Simulation summary

r²SCAN run on YGaGe2 (space group #123) finished: ΔEf = -0.44 eV/atom
mBEEF run on In4S5Te (space group #12) finished: ΔEf = -0.41 eV/atom
HSE run on Cu2In (space group Cmcm) (remark: doubtful: it includes the strain energy of another functional's geometry) finished: ΔEf = -0.04 eV/atom [expt.: Cu2In (η, P63/mmc): formation enthalpy -24 kJ/mol]
SCAN run on TiNbP2 (space group R3m) finished: ΔEf = -1.09 eV/atom
HSE run on Ni2Sn (space group Pmmn) (remark: doubtful: it includes the strain energy of another functional's geometry) finished: ΔEf = -0.11 eV/atom
WC run on CaLaFe2C2 (space group #74) finished: ΔEf = -0.19 eV/atom
rVV10 run on InSbGeTe4 (space group #160) finished: ΔEf = -0.15 eV/atom
HSE run on Ag3As (space group #59) finished: ΔEf = 0.05 eV/atom
WC run on Cu2Hg2Sc2TeS5 (space group #1) (remark: doubtful: it includes the strain energy of another functional's geometry) finished: ΔEf = -0.74 eV/atom
MACE-MPA-0 (machine-learned potential) run on BaIn2O4 (space group #227) finished: ΔEf = -2.02 eV/atom
HSE06+D3(BJ) run on HfNb3S6Te2 (space group #156) finished: ΔEf = -1.15 eV/atom
MACE-MPA-0 (machine-learned potential) run on MoCuAl4 (space group #123) (remark: doubtful: it relaxed to a cell whose proportions differ from the given one's by over 8%) finished: ΔEf = 0.03 eV/atom
MACE-MPA-0 (machine-learned potential) run on BaLa2Ru (space group R3m) finished: ΔEf = -0.17 eV/atom
r2SCAN+rVV10 run on Ta2WMoN4 (space group #25) (remark: doubtful: it includes the strain energy of another functional's geometry) finished: ΔEf = -0.90 eV/atom
revTPSS run on K2ScRuO6 (space group #38) (remark: doubtful: it includes the strain energy of another functional's geometry) finished: ΔEf = -1.57 eV/atom
LDA run on MgGaPO (space group #29) (remark: doubtful: it includes the strain energy of another functional's geometry) finished: ΔEf = -1.48 eV/atom